Calculated properties

Q: What does collision-limit rate theory on PW6B95-D3(BJ)//ωB97X-D3(BJ) give for the gas-phase protolysis HfHI3 + H2 → HfH2I2 + HI (remark: the same calculation in ωB97M-V missed its lab check on rates; no saddle was found, and the real rate may be far lower)?
A: The log10 of the upper-bound bimolecular rate constant in cm³/(molecule·s) at 100 °C (high-pressure limit) is -34.4, the log10 of the upper-bound bimolecular rate constant in cm³/(molecule·s) at 200 °C (high-pressure limit) is -28.6, the log10 of the upper-bound bimolecular rate constant in cm³/(molecule·s) at 300 °C (high-pressure limit) is -24.8 and the log10 of the upper-bound bimolecular rate constant in cm³/(molecule·s) at 400 °C (high-pressure limit) is -22.2.

Task: estimate the hybrid DFT (HSE06) result for a Ga dangling bond (backed by two As and one O) with Si in place of the Ga near the interface of Al2O3 on Ga-terminated GaAs(001) (depth 0.5 Å in GaAs from interface 2, between its lower cation-terminated (001) face and Al2O3) (remark: one site in one model).
Answer: net spin moment, q = 0 0.00 Bohr magnetons, Si–O bond length, the shortest bond of the Si atom, in charge state 0 1.724 Å and q_IAO(Si), charge state 0 0.42 e

Q: What does DFT (r2SCAN) give for Au segregated at the Σ3 (111)[1-10] symmetric tilt grain boundary in fcc Cu (Cu-site substitution in the boundary plane, coverage one solute per 0.66 nm²) (remark: this method missed its lab check)?
A: The solute binding energy relative to a substitutional site in bulk Cu, negative if bound is 0.00 eV.

Task: estimate the DFT (r2SCAN) result for a defect pair of a La-for-Al substitution and a Ca-for-Al substitution in corundum (alumina) (charge -1, atom: Ca with 6 O at 2.05 to 2.35 Å, part of the defect).
Answer: ground-state q_Bader(Ca) 1.49 e

Q: What does B3LYP-D4/C-PCM give for the second transition state for Si-N bond cleavage in the silicon nitride cluster model SiF3-NHSiH3 by HF in water (6 further explicit waters, etchant at 1 mol/L, associative path; at this point: H transfer)?
A: The distance between the central Si and the leaving N is 1.783 Å and the abs(ν_imag) is 985 cm⁻¹.

Q: What does DFT (r2SCAN) give for a S-for-O substitution in beta-gallium oxide (on O bonded to 3 Ga at 1.91 Å on average, magnetization 1 μB per cell at charge +3 and 0 μB per cell at charge +2) (remark: one charge is never the lowest (negative U); one charge would lose its carrier to a band; from an extrapolated curve; such barriers missed their lab check, and real ones can be far lower)?
A: The classical barrier to electron trapping by the defect in charge state +3, from configuration-coordinate curves is 0.95 eV and the Marcus barrier height for electron trapping at the defect with charge +3 is 1.28 eV.

Task: estimate the DD-PBE0 on HSE06 geometries result for interstitial Mo in 4H-SiC [P63mc] (4H polytype, charge +2, spin 1, about Cs symmetry, nucleus: Si with 4 C at 1.77 to 2.07 Å and 1 Mo at 2.20 Å, 2.2 Å from the atom with the most spin) (remark: the ground state is unsure).
Answer: N↑ − N↓ in the atom's Voronoi cell 0.024 electrons

Q: What does r2SCAN with a full core hole give for an O atom (neighbours Ga at 1.84 Å (which has 4 O), Ga at 1.98 Å (5 O), Ga at 2.00 Å (5 O)) in a-GaZnO (Ga:Zn = 5:1) (defect-free quenched configuration #5, spectral broadening 1 eV, measured ZnO peak used as the energy calibration standard) (remark: not checked against measurements; a learned potential made the glass)?
A: The O K-edge absorption intensity at the top of peak 1 of 2 (as a cross section) is 1.46 Mb and the σ_abs at O K-edge peak 2 of 2 is 0.63 Mb.

Q: What does HSE06 ΔSCF on r2SCAN+rVV10 geometries give for a Zr atom (in C6H18N3Zr; bonded to 3 N, and to 2 O of the surface) of the adsorbed product of the step O-H* + Zr(NMe2)4 → O-Zr(NMe2)3* + HNMe2 on hydroxylated wurtzite ZnO(10-10) bearing terminal OH, bridging OH and H2O at 3.0, 3.0 and 3.0 per nm² respectively (coverage = 0.75/nm2) (remark: its lab check passed, but had no case like this; its calibration, in a metal, may not carry over; the product may have lower forms; less sure for a transition metal in a compound)?
A: The BE(Zr 3d5/2) relative to E_vac of the surface prior to adsorption (single-line experimental calibration) is 185.14 eV.

Task: estimate the DFT (r2SCAN) result for Si on In's site next to Zn on In's site in bixbyite In2O3 [Ia-3] (charge 0, on the In site with 6 O at 2.13 to 2.23 Å, atom: O with 1 Si at 1.65 Å and 2 In at 2.33 Å, 1.7 Å from the defect).
Answer: ground-state q_Bader(O) -1.51 e and change in O Bader charge relative to the perfect crystal -0.22 e

Q: What does DD-r2SCAN give for a defect pair of a Hf vacancy defect and a W-for-Hf substitution in baddeleyite-type hafnium oxide (net magnetization 0 μB (q = 0), 1 μB (q = -1)) (remark: one charge is never the lowest (negative U); one vibration describes it poorly; such values missed their lab check)?
A: The effective vibrational energy ħΩ of the charge 0 state along the 0/-1 configuration coordinate is 60 meV, the HR factor, q = -1, starting at the q = 0 geometry is 95 and the effective vibrational energy ħΩ of the charge -1 state along the 0/-1 configuration coordinate is 33 meV.

Q: What does LAK on r2SCAN geometries give for an H atom (neighbours Ga at 1.56 Å (which has 4 O); nearest O at 2.58 and 2.62 Å) at interstitial H (charge -1; as H on metal; nearest metals Ga at 1.6 Å, Zn at 2.7 Å, Ga at 3.1 Å, Ga at 3.2 Å and Zn at 3.3 Å) in amorphous In-Ga-Zn oxide (In:Ga:Zn = 1:4:1) (remark: such values missed their lab check, which had only other elements; a learned potential made the glass; usually not the lowest form at this charge)?
A: The NQCC C_Q for ²H is 0.077 MHz and the asymmetry ηQ of the quadrupole coupling tensor is 0.03.

Task: estimate the PBEsol ΔSCF on r2SCAN+rVV10 geometries result for an O atom (bonded to Mo, and to Ir of the surface) of intact adsorbed MoOCl4 on Ir(111)-(2×2) with 0.25 ML of O in fcc sites (coverage = 0.98/nm2) (remark: not checked against measurements; at best metastable, as a reacted form is lower).
Answer: O 1s binding energy shift relative to O bonded to Mo in gas-phase MoOCl4 (work function of the adsorbate-free surface added) -2.89 eV

Task: estimate the hybrid DFT (HSE06) result for Sn on C's site next to interstitial C in C [Fd-3m] (in its lowest form at each charge) (remark: depends on the cell's size; the spin is unsure).
Answer: P_min (q = 0), lowest principal value of the elastic dipole tensor Pij (P > 0 for expansion) 57.0 eV, intermediate eigenvalue of the elastic dipole tensor in charge state 0 (positive for lattice expansion) 65.5 eV and maximum eigenvalue of the elastic dipole tensor Pij for q = 0 (positive = expansive) 111.7 eV

Task: estimate the rev-vdW-DF2 result for CH3CH2O adsorbed on Mo(110) already carrying 1.8 CH2CHCHCH2 adsorbates per square nanometre (surface cell area 1.12 nm²) (remark: the layer has a lower arrangement that the search missed).
Answer: net adsorbate charge (Bader partitioning of the electron density) -0.65 e, work function shift upon adsorption -0.36 eV and largest harmonic frequency of the adsorbed species 3004 cm⁻¹

Q: What does DFT (r2SCAN) give for Si diffusing along the Σ11 (113)[1-10] STGB of fcc Al (remark: this method missed its lab check)?
A: The Q along [1-10] (formation + migration) is 1.00 eV, the Q along [33-2] (formation + migration) is 1.37 eV, the change in diffusion activation energy from bulk to boundary (direction of lowest activation energy) is -0.35 eV and the effective boundary activation energy with segregation, Qgb + E_seg, minus the bulk activation energy (lowest-Q direction) is -0.51 eV.

Task: estimate the LAK on r2SCAN geometries result for an O atom (bonded to 1 In and 2 Ga; 3.53 Å from the defect) at interstitial H (charge -1; as H on metal; nearest metals Ga at 1.7 Å, Ga at 1.9 Å, In at 3.3 Å, Ga at 3.4 Å and Ga at 3.4 Å) in a-InGaO (In:Ga = 1:2) (remark: such values missed their lab check; a learned potential made the glass; usually not the lowest form at this charge).
Answer: oxygen-17 quadrupolar coupling C_Q 4.57 MHz

Task: estimate the PBEsol on rescaled r2SCAN geometries result for nitrogen trapped by the silicon vacancy in cubic CoSi (cobalt monosilicide) [P213] (N coordinated by 3 Co, vacancy formation energy included, N from NH3 releasing H2, removed Si referenced to elemental Si) (remark: not checked against measurements).
Answer: E_sol (no ZPE) 5.09 eV and E_sol incl. r2SCAN ZPE 4.66 eV

Task: estimate the HSE06 on r2SCAN geometries result for a Zn atom (bonded to 4 O; 2.11 Å from the defect) at an O vacancy with one H 4.0 Å away (charge -1; as H on metal; the missing O was bonded to 2 Ga and 2 Zn; the metals nearest to the vacant site are Ga at 1.3 Å, Zn at 1.8 Å, Zn at 2.1 Å, Zn at 3.2 Å and Zn at 3.4 Å) in a-GaZnO (Ga:Zn = 1:1) (remark: such values missed their lab check; a learned potential made the glass; metals trap two of the electrons).
Answer: zinc-67 quadrupolar coupling C_Q -17.0 MHz

Q: What does r2SCAN+rVV10 give for centrosymmetric orthorhombic (Pbcn) HfO2 with Er dopants on 6.25% of the metal sites and dopant-compensating vacancies on 1.56% of the O sites (on a (001) polar-phase template at -2% epitaxial strain, in its own energetically favored orientation, one Hf30Er2O63 quasirandom configuration) (remark: not checked against measurements)?
A: The energy relative to the polar orthorhombic Pca2_1 film is 57.1 meV per formula unit.

Task: estimate the DD-PBE0 on HSE06 geometries result for a defect pair of a N vacancy defect and a Mn-for-Ga substitution in hexagonal gallium nitride (charge 0, spin 5/2, about Cs symmetry, nucleus: Ga with 4 N at 1.94 to 1.97 Å, 5.13 Å from the atom with the most spin) (remark: the isotropic part lacks core polarization).
Answer: A_iso(⁶⁹Ga) 4.93 MHz and axial hyperfine coupling constant b of ⁶⁹Ga (with A∥ = a + 2b) 0.56 MHz

Q: What does r2SCAN+rVV10//rev-vdW-DF2 give for the reaction NiCpN* → NiN* + (Cp)* on Al-terminated Ni2Al3(10-11) (remark: the same calculation in rev-vdW-DF2 missed its lab check; the surface itself rearranges; only an estimate, as no saddle converged; further bonds break past the saddle)?
A: The reaction barrier measured from the adsorbed reactant is 1.01 eV.

Q: What does G0W0@ωB97X-D3(BJ)//ωB97X-D3(BJ) give for gaseous RuF2(OH) (name: difluoro(hydroxo)ruthenium) (remark: not checked against measurements)?
A: The ionization energy of occupied level 1, counted from the highest, degenerate levels grouped is 10.4 eV, the ionization energy of occupied level 2, counted from the highest, degenerate levels grouped is 10.5 eV, the ionization energy of occupied level 3, counted from the highest, degenerate levels grouped is 11.4 eV, the ionization energy of occupied level 4, counted from the highest, degenerate levels grouped is 11.6 eV, the ionization energy of occupied level 5, counted from the highest, degenerate levels grouped is 11.7 eV and the ionization energy of occupied level 6, counted from the highest, degenerate levels grouped is 12.0 eV.

Q: What does HSE06 ΔSCF on r2SCAN geometries give for In on Cd's site next to interstitial H in zinc-blende CdTe [F-43m] (charge 0, atom: In with 1 H at 1.78 Å and 4 Te at 2.83 to 3.57 Å, part of the defect) (remark: such values missed their lab check, which had only other elements)?
A: The In 3d core-level binding energy shift relative to substitutional In on the Cd site in charge state +1 is -0.82 eV.

Q: What does r2SCAN+rVV10 give for a single Zr adatom at a close-packed step of Au(100) (remark: this method missed its lab check on barriers; the search for paths was incomplete; a lower route may have been missed; the adatom is metastable, as it's lower once it enters or rearranges the surface; a saddle lies slightly off the traced path)?
A: The migration barrier along the step bottom, by hopping is 0.290 eV.

Q: What does PBEsol on HSE06 geometries give for a defect pair of a H interstitial and a La-for-Zr substitution in monoclinic zirconia [P21/c] (charge -1, spin 1/2, about C1 symmetry, nucleus: O with 4 Zr at 2.14 to 2.26 Å, 2.19 Å from the atom with the most spin) (remark: this charge is never the stable one)?
A: The ¹⁷O isotropic hyperfine coupling constant is 0.97 MHz, the A_dip(¹⁷O) (A∥ = A_iso + 2A_dip) is -5.70 MHz, the ¹⁷O quadrupolar coupling constant CQ is -0.63 MHz and the N↑ − N↓ in the atom's Voronoi cell is 0.069 electrons.

Q: What does harmonic transition-state theory on rev-vdW-DF2 give for AlCl3* → AlCl2* + Cl* on Al/Ni-terminated NiAl(110) with 1.2 iPr-amd per nm² (1.64 nm² cell, iPr-amd: N,N'-diisopropylacetamidinate) (remark: this method missed its lab check on clean surfaces' barriers; the barrier may be too high, as the path starts above the reactants' lowest state; may be too fast, as any rise to the separated fragments isn't counted)?
A: The log10 of the rate constant of the forward reaction in s⁻¹ at 200 °C is 7.9, the log10 of the rate constant of the forward reaction in s⁻¹ at 300 °C is 8.8, the log10 of the rate constant of the forward reaction in s⁻¹ at 400 °C is 9.4 and the log10(sr) at 300 °C, with sr the reactive sticking coefficient without blocking by the layer is 0.0.

Task: estimate the transition-state theory on ωB97M-V//r2SCAN+rVV10 result for the ligand transfer F* + BCl3 → Cl* + BFCl2, which hands Cl to a top Mg atom (originally bonded to 5 F; already with 1 Cl in place of as many F) on (110)-oriented MgF2 surface (1.58 nm² surface cell) (remark: r2SCAN+rVV10 missed its lab check on barriers; a lower path may exist; the products lie above the transition state).
Answer: common logarithm of the reaction frequency per free site in s⁻¹ at 250 °C, gas supplied at 1 Torr 1.0, common logarithm of the reaction frequency per free site in s⁻¹ at 350 °C, gas supplied at 1 Torr 1.0, log10 of the first-order rate constant in s⁻¹ for reaction of the adsorbed reactant at 150 °C 0.8, log10 of the first-order rate constant in s⁻¹ for reaction of the adsorbed reactant at 250 °C 3.1 and log10 of the first-order rate constant in s⁻¹ for reaction of the adsorbed reactant at 350 °C 4.7

Task: estimate the DFT (r2SCAN) result for a Zn atom (bonded to 4 O; 2.37 Å from the defect) at an O vacancy (charge 0; the missing O was bonded to 1 Ga and 3 Zn; nearest metals Zn at 1.4 Å, Ga at 1.6 Å, Zn at 2.4 Å, Zn at 2.6 Å and Zn at 3.3 Å) in amorphous multicomponent oxide with In, Ga and Zn cations in a mole ratio of 1:3:6 (remark: such values missed their lab check; a learned potential made the glass; includes a lasting rearrangement of the glass).
Answer: zinc-67 quadrupolar coupling C_Q 15.1 MHz and asymmetry ηQ of the quadrupole coupling tensor 0.53

Task: estimate the DFT (r2SCAN) result for hexagonal TiSi2 (titanium disilicide) [P6222] (C40-type, sheared along [-12-10] on the (0001) plane, remaining stresses relaxed to zero).
Answer: strain energy at 21% shear strain 159.9 meV atom⁻¹ and strain energy at 24.5% shear strain 208.2 meV atom⁻¹

Task: estimate the HSE06 on r2SCAN geometries result for a Zn atom (bonded to 4 O and 1 H; to 4 O without the defect; 1.79 Å from the defect) at interstitial H (charge -1; as H on metal; nearest metals Zn at 1.7 Å, Zn at 1.8 Å, Zn at 2.9 Å, Zn at 2.9 Å and In at 3.1 Å) in amorphous multicomponent oxide with In, Ga and Zn cations in a mole ratio of 5:1:6 (remark: such values missed their lab check; a learned potential made the glass; usually not the lowest form at this charge).
Answer: zinc-67 quadrupolar coupling C_Q 17.9 MHz

Task: estimate the LAK on r2SCAN geometries result for an H atom (of a hydroxyl; nearest O at 0.972 and 2.48 Å; its O has Ga at 2.04 Å (which has 5 O), In at 2.22 Å (6 O), In at 2.41 Å (6 O)) at interstitial H (charge +1; as a hydroxyl; nearest metals Ga at 2.5 Å, In at 2.6 Å, In at 2.8 Å, In at 3.1 Å and In at 3.3 Å) in amorphous multicomponent oxide with In, Ga and Zn cations in a mole ratio of 3:2:1 (remark: such values missed their lab check, which had only other elements; a learned potential made the glass).
Answer: NQCC C_Q for ²H 0.280 MHz and asymmetry ηQ of the quadrupole coupling tensor 0.05